orthorhombic MgRhAl4 (Pmma, no. 51) was studied in r²SCAN, where its volume equals 17 Å³/atom.

The (0001) surface plane of rhombohedral SrCu2Si (R-3m, no. 166) was studied in r²SCAN, where its work function equals 2.7 eV.

Within TASK, cubic SnMo2O8 (P2_13, no. 198) is found to have a calculated excess of the least direct gap over the band gap in TASK of 0.07 eV.

Within r²SCAN+rVV10, cubic LiSb2Se4 (Fd-3m, no. 227) is found to have a bulk modulus of 40 GPa.

trigonal Li8Sb (P-3m1, no. 164) was studied in r²SCAN, where its density equals 1.74 g/cm³, its energy above competing phases equals 22 meV/atom, its cohesive energy equals 1.99 eV/atom and its states at Fermi level equals 0.26 per eV per atom.

monoclinic Bi2ZrO4F2 (P2_1/c, no. 14) was studied in HSE, where its formation energy equals -2.3 eV/atom.

Within r²SCAN+U, rhombohedral Mg3Ni3MnO8 (R-3m, no. 166) is found to have a net magnetic moment of 0.2 μB/atom.

The (01-12) surface plane of rhombohedral NF3 (R3c, no. 161) was studied in r²SCAN+rVV10, where its surface energy equals 0.1 J/m2.

Within r²SCAN+rVV10, the (110) surface plane of monoclinic BaSrPH (P2_1/c, no. 14) is found to have a surface energy of 0.6 J/m2.

Within HSE, ZnSnO2 (Pca21) is found to have a net magnetic moment of 0.0 μB/atom.

AlB2-type MoB2 was studied in r²SCAN, where its shear modulus equals 172 GPa and its Young's modulus equals 437 GPa. In experiments on MoB2 (phase not stated), the Young's modulus is 569 GPa.

cubic ZnB4Se3 (P-43m, no. 215) was studied in r²SCAN, where its electronic permittivity by r2SCAN equals 20.65.

Within HSE, MgTi2O5 (Cmc21) is found to have a calculated band gap of 4.5 eV. Experimentally, MgTi2O5 (pseudobrookite, Cmcm) has a band gap of 3.4 eV.

rhombohedral Sc4MgB4ON2 (R3m, no. 160) was studied in r²SCAN, where its resistivity at 300 K of a square wire 8 nm wide in r2SCAN, with any correction for spin-orbit coupling equals 54.1 μΩ cm, its Drude lifetime of the electrons at 300 K in r2SCAN, with any correction for spin-orbit coupling equals 13.7 fs, its phonon-limited resistivity at 77 K by Ziman's formula in r2SCAN, with any correction for spin-orbit coupling equals 2.17 μΩ cm, its plasma energy in r2SCAN, with any correction for spin-orbit coupling equals 2.49 eV, its rise of the phonon-limited resistivity with temperature at 300 K in r2SCAN, with any correction for spin-orbit coupling equals 0.508 % per K and its ratio of the highest to the lowest resistivity by direction equals 112.99.

cubic Ti2NbRe (Fm-3m, no. 225) was studied in r²SCAN, where its chroma C* equals 3, its lightness L* equals 75, its redness a* equals 1, its yellowness b* equals -3, its least plasma energy over polarisations equals 5.26 eV and its ratio of the second-greatest to the greatest of the three principal plasma energies equals 0.96.

cubic Cu3WO6 (Ia-3, no. 206) was studied in r²SCAN+U, where its formation energy equals -1.3 eV/atom.